{"formula": "rhombohedral Ba2RhCu2", "sg": "R-3m", "case": "Cu-site Ni, site fraction 1/14", "xc": "MACE-MPA-0 (machine-learned potential)", "substitution energy [eV]": -0.08}
{"formula": "hcp Ag", "sg": "P63/mmc", "case": "Ta substituting for Ag, 1 in 36", "xc": "r2SCAN+SOC", "density of states within about 0.4 eV of the Fermi level [states/eV per atom]": 0.346}
{"formula": "tetragonal SrAc2S2H4", "sg": "I4/mmm", "case": "(100) facet, 4.2 Å thick film", "xc": "HSEsol", "electron affinity [eV]": 1.69}
{"formula": "C15 TiCr2", "case": "Cr-site Si, site fraction 1/16", "xc": "MN15-L", "density of states within about 0.4 eV of the Fermi level [states/eV per atom]": 0.763}
{"formula": "kesterite Cu2ZnGeS4", "case": "Zn-site Pt, site fraction 1/5", "xc": "r2SCAN+rVV10", "substitution energy [eV]": 2.64}
{"formula": "CdSnZnO3", "sg": "P21/m", "xc": "DFT (PBEsol)", "shear modulus (Hill average) [GPa]": 27.75, "Young's modulus (Hill average) [GPa]": 73.97, "Poisson's ratio (Hill average)": 0.333, "longitudinal speed of sound in a polycrystal [km/s]": 4.013, "transverse speed of sound in a polycrystal [km/s]": 2.009}
{"formula": "orthorhombic WNi2", "sg": "Immm", "case": "(110) facet, 10.6 Å thick film", "xc": "r2SCAN meta-GGA", "density of states within about 0.2 eV of the Fermi level [states/eV per atom]": 0.684}
{"formula": "Y4InSnC2", "sg": "P-6m2", "case": "Ge substituting for In, 1 in 4", "xc": "DFT (PBEsol)", "remark": "doubtful", "substitution energy [eV]": -0.25}
{"formula": "orthorhombic Sr3Sn2O7", "sg": "Cmcm", "case": "Sn-site Au, site fraction 1/4", "xc": "DFT (PBEsol)", "remark": "doubtful: the cell's symmetry or starting geometry may have kept it from a lower structure", "substitution energy [eV]": 5.98}
{"formula": "orthorhombic Ga4NPAs2", "sg": "Amm2", "case": "neutral vacant As site, 32-atom host supercell, chemical potentials taken from the elemental phases", "xc": "r2SCAN meta-GGA", "formation energy [eV]": 2.23}
{"formula": "rhombohedral Y2Rh3Cu", "sg": "R-3m", "case": "Cu-site Ni, site fraction 1/4", "xc": "optB88-vdW", "density of states within about 0.4 eV of the Fermi level [states/eV per atom]": 0.744}
{"formula": "tetragonal Ta3Ru2Al", "sg": "P4/mmm", "case": "neutral vacant Ru site, 24-atom host supercell, chemical potentials taken from the elemental phases", "xc": "PET-OMat-S (machine-learned potential)", "formation energy [eV]": 2.14}
{"formula": "W3VS6Se2", "sg": "Imm2", "case": "neutral Se-on-W antisite (next to 6 S), 24-atom cell, from the pure elements", "xc": "r2SCAN+D3(BJ)", "formation energy [eV]": 5.15}
{"formula": "monoclinic ordered WS1.5Te0.5", "sg": "P2/m", "case": "freestanding sheet, 1 ML", "xc": "r2SCAN+D3(BJ)", "remark": "doubtful", "electron affinity [eV]": 3.31}
{"formula": "Pd6TeSe7", "sg": "Cm", "xc": "HSE06+D3(BJ)", "remark": "doubtful: it includes the strain energy of another functional's geometry", "formation energy [eV per atom]": -0.30}
{"formula": "tetragonal CsTl2NbTe4", "sg": "I-42m", "case": "(001) facet, 13.5 Å thick film", "xc": "DFT-LDA", "remark": "doubtful: it includes the strain energy of another functional's geometry", "surface energy [J/m²]": 0.15}